Calculated properties

compound	space group	theory	distance from selenium to the furthest atom in its first coordination sphere [angstrom]
orthorhombic tin(II) selenide	#62	r2SCAN+rVV10	2.776